{"formula": "zinc-blende GaP", "sg": "F-43m", "case": "+1.6% biaxial strain in the (001) plane, other dimensions held", "xc": "PBEsol", "mean nearest-neighbour (NN) spacing [angstrom]": 2.379, "shortest Ga nearest-neighbour distance [angstrom]": 2.379, "d_max from Ga to its first coordination shell [angstrom]": 2.379}
{"formula": "NiAl", "sg": "P-6m2", "case": "on the lattice of AgAl", "xc": "PBEsol", "mean nearest-neighbour (NN) spacing [angstrom]": 2.753, "average of the 12 shortest interatomic distances from the Ni site [angstrom]": 2.845}